Simulation summary

We ran r2SCAN+rVV10 on the reaction Si-C + H2 → Si-H + H-C of one molecule with one Si-C bond in hydrogenated amorphous silicon carbonitride (a-SiCN:H, 39 at.% H, Si36N22C28H54 cell) (before reaction, with the molecule adjacent to one 1.95 Å bond selected for low transition-state energy, the Si under attack bound to 2 N and 2 C, the leaving C to 1 H and 3 Si at 85°, 108° and 122° from the bond) (remark: the glass is a bond-switching model) and found that its attacked-Si Bader charge is 2.94 e, its AIM charge on the departing carbon atom is -2.06 e, its Bader charge of the molecule-derived attacking H is 0.02 e and its Bader charge on the transferred H atom is -0.03 e.

We ran r2SCAN+rVV10 on the reaction Si-O + H2 → Si-H + H-O of one molecule with one Si-O bond in porous organosilicate glass (SiCOH) with a CH3:Si ratio of 2:3 (Si27C18O45H54 model) (once the molecule has reacted with one 1.62 Å bond chosen for a low TS, where the attacked Si had bonds to 3 O and 1 C, and the leaving O to 2 Si with a bond angle of 136°) (remark: the glass is a bond-switching model) and found that its attacked-Si Bader charge is 3.01 e, its AIM charge on the departing oxygen atom is -1.46 e, its Bader charge of the molecule-derived attacking H is -0.66 e and its Bader charge on the transferred H atom is 0.64 e.